DFT results

hexagonal BN in P63/mmc, #194 (started as NiAs type) was studied in DFT-PBE (remark: doubtful: it includes the strain energy of another functional's geometry), where its energy relative to the Fmm2 structure equals 1824 meV/atom.